First-principles data

NbRuNiAl (F-43m, No. 216), (110) surface plane, thickness t = 4.3 Å / DFT-LDA / electronic DOS in a window of about ±0.2 eV centered on the Fermi energy 1.119 states/eV per atom
ordered Sn<sub>0.5</sub>Ge<sub>0.5</sub>Se (P2<sub>1</sub>/c, No. 14), 2D form, 1 ML / HSE06 hybrid DFT / electron affinity 3.14 eV
silicon telluride (P-31m, No. 162) / MS-PBEl (remark: doubtful: it includes the strain energy of another functional's geometry) / E<sub>form</sub> 0.07 eV/atom; vs experiment: Si2Te3 (P-31c): formation enthalpy = -18.3 kcal/mol (mass spectrometry of vapour)
Pt2Ni3CuAl6 (Cm) / optB88-vdW / electronic DOS in a window of about ±0.4 eV centered on the Fermi energy 0.305 states/eV per atom
Rb<sub>3</sub>NbSe<sub>3</sub>Te (R3m, No. 160), neutral niobium self-interstitial (Nb<sub>i</sub>), supercell size: 32 atoms / HSE06 hybrid DFT (remark: doubtful) / theoretical largest energy gap near the Fermi level 0.951 eV
Y<sub>2</sub>Sc<sub>4</sub>Ge<sub>3</sub>O<sub>2</sub> (I4/mmm, No. 139) / HISS / electronic DOS in a window of about ±0.4 eV centered on the Fermi energy 0.402 states/eV per atom
zirconia, (001) surface slab, t ≈ 8 Å, outermost O atoms replaced with Se / WC / electron affinity 5.14 eV
ordered MgS<sub>0.5</sub>Se<sub>0.5</sub> (Pmmn, No. 59), (010) surface plane, thickness t = 21.3 Å / DFT (PBEsol) / electron affinity 3.10 eV
LaSc2Ga2 (I4/mmm), neutral Sc vacancy, 25-atom cell, from the pure elements / DFT (PBEsol) / defect formation energy 1.89 eV
4H hexagonal silver, substitutional chromium impurity (CrAg) (site 2 of 2), on 1 of 36 sublattice sites / GAM / electronic DOS in a window of about ±0.4 eV centered on the Fermi energy 0.283 states/eV per atom / DOS spin polarization near E<sub>F</sub> 3.51 % / cell spin magnetic moment 4.729 μB / maximum local spin moment 3.945 μB
B<sub>5</sub>As<sub>3</sub>Sb<sub>2</sub> (C2, No. 5) / HSE06 hybrid DFT / effective mass of electrons 0.28 m_e
Sc<sub>4</sub>BiSbS<sub>2</sub> (C2/c, No. 15) / HSE06 hybrid DFT / E<sub>form</sub> -1.43 eV/atom
TiCu2 (P63/mmc), (10-10) surface, 12.5 Å film / HSE12 (remark: doubtful: it includes the strain energy of another functional's geometry) / surface formation energy 1.65 J m⁻²
Y<sub>8</sub>CSe<sub>3</sub>S<sub>4</sub> (R-3m, No. 166), neutral sulfur antisite on the selenium site (SSe), 32-site supercell, all Δμ = 0 relative to the elemental phases / MS-B86bl (remark: doubtful: it includes the strain energy of another functional's geometry) / defect formation energy -0.49 eV
corundum-type Ti2O3 (R-3c), Au substituting for Ti, 25% Au / HSE06 hybrid DFT (remark: doubtful: the run may have ended in a false, metastable or unconverged electronic or spin state) / electronic DOS in a window of about ±0.4 eV centered on the Fermi energy 0.317 states/eV per atom
Co<sub>5</sub>PdCu<sub>2</sub>O<sub>2</sub> (I4/mmm, No. 139) / r2SCAN-L (remark: doubtful: it includes the strain energy of another functional's geometry) / E<sub>form</sub> -0.05 eV/atom
NbMo<sub>3</sub>Se<sub>7</sub>Te (P1, No. 1) / rev-vdW-DF2 / electronic DOS in a window of about ±0.4 eV centered on the Fermi energy 0.372 states/eV per atom
L12 Pd<sub>3</sub>Ag / rVV10 / electronic DOS in a window of about ±0.2 eV centered on the Fermi energy 1.049 states/eV per atom
TiNi<sub>3</sub>Si<sub>4</sub> (Pm, No. 6), neutral titanium-site vacancy (VTi), 32-site supercell, all Δμ = 0 relative to the elemental phases / AM05 (remark: doubtful: it includes the strain energy of another functional's geometry) / defect formation energy 2.53 eV
Pd<sub>5</sub>SnSe (P4/mmm, No. 123) / DFT-LDA / electronic DOS in a window of about ±0.4 eV centered on the Fermi energy 0.587 states/eV per atom
CaMgYZn (F-43m, No. 216), (110) surface plane, thickness t = 7.8 Å / r2SCAN+SOC / electronic DOS in a window of about ±0.2 eV centered on the Fermi energy 1.036 states/eV per atom
Fr<sub>2</sub>NaInF<sub>6</sub> (Fm-3m, No. 225), (110) surface plane, thickness t = 9.5 Å / r2SCAN meta-GGA / valence band maximum below the vacuum level 7.95 eV
ordered GaP<sub>0.75</sub>As<sub>0.125</sub>Sb<sub>0.125</sub> (Amm2, No. 38), neutral phosphorus-site vacancy (VP) (site 2 of 3), supercell size: 32 atoms / HSE06 hybrid DFT / theoretical largest energy gap near the Fermi level 0.502 eV / theoretical electronic gap between occupied and empty levels 0.000 eV
ordered Ge<sub>0.0625</sub>Si<sub>0.9375</sub> (Pmm2, No. 25), neutral silicon-site vacancy (VSi) (site 4 of 11), supercell of 32 atoms, under silicon-rich conditions / r2SCAN-L (remark: doubtful: it includes the strain energy of another functional's geometry) / defect formation energy 3.49 eV
PtCuAl (P-3m1), neutral Cu vacancy (site 2 of 2), 36-atom cell / r2SCAN+D3(BJ)-ATM / electronic DOS in a window of about ±0.4 eV centered on the Fermi energy 0.320 states/eV per atom
YNi<sub>2</sub>Al<sub>3</sub> (P6/mmm, No. 191), neutral aluminum-site vacancy (VAl) (site 1 of 2), supercell size: 36 atoms / r2SCAN+SOC / electronic DOS in a window of about ±0.4 eV centered on the Fermi energy 0.472 states/eV per atom
BiSb<sub>3</sub>Se<sub>4</sub>Te<sub>2</sub> (P1, No. 1), phosphorus substitutional on antimony (PSb) (site 2 of 3), on 1 of 9 sublattice sites / DFT-LDA (remark: doubtful: it includes the strain energy of another functional's geometry) / ΔE<sub>sub</sub> 0.72 eV
tristrontium silicate (P4/ncc, No. 130), rhenium substitutional on strontium (ReSr) (6-fold site), on 1 of 12 sublattice sites / r2SCAN meta-GGA / cell spin magnetic moment 5 μB
Sc3TlB (R-3m) / HSE06 hybrid DFT / electronic DOS in a window of about ±0.4 eV centered on the Fermi energy 0.639 states/eV per atom
Ag4Zn (C2/m) / r2SCAN+SOC / electronic DOS in a window of about ±0.4 eV centered on the Fermi energy 0.252 states/eV per atom
Ca<sub>2</sub>LaY (P4mm, No. 99), (110) surface plane, thickness t = 10.5 Å / PET-OMat-S (machine-learned potential) / surface formation energy 0.55 J m⁻²
Sc<sub>3</sub>Pt<sub>2</sub>In (P4/mmm, No. 123), (101) surface plane, thickness t = 9.4 Å / HISS / electronic DOS in a window of about ±0.2 eV centered on the Fermi energy 0.419 states/eV per atom